DFT results

crystal & system & functional & remark & ZPE correction to ΔE_rxn (product relative to separated reactants) [eV] \\
\hline
F/Si0.5Ge0.5(100)-(2×1) at a coverage of one F on each dimer atom & etch step (*GeF)(*Si)2SiF + F2(g) → (*GeF)(*Si)SiF2 + *SiF (F2 breaking the Si-Si back bond), initial coordination shell of Si: F at 1.59 Å, two Si at 2.35 and 2.35 Å, Ge at 2.47 Å, rupture of the 2.35 Å bond, supercell area 1.22 nm² & r2SCAN+rVV10 & one random arrangement of the alloy & 0.08 \\